| Compound | Space group | System | Method | Volume [Å3/atom] |
|---|---|---|---|---|
| Ba$_2$SrZr$_3$O$_9$ | Pmm2, no. 25 | - | PBE | 14.9 |
| CaIn$_2$Si$_2$ | P4mm, no. 99 | - | PET-OMat-S (machine-learned potential) | 28.5 |
| VCrN$_2$ | P4/mmm, no. 123 | - | SevenNet-l3i5 (machine-learned potential) | 8.8 |
| O1-NiO$_2$ | - | - | r2SCAN+rVV10 | 9.6 |
| ordered In$_{0.5}$Ga$_{0.5}$P | R-3m, no. 166 | - | PBEsol | 18.4 |
| HfSe2 | P42/nmc | - | PET-MAD-S 1.6 (machine-learned potential) | 24.0 |
| ordered Sn$_{0.5}$Si$_{0.5}$O$_2$ | Cmmm, no. 65 | - | PBE | 10.3 |
| VRuO$_4$ | Cmmm, no. 65 | +2% biaxial strain parallel to (001) | PBEsol | 10.1 |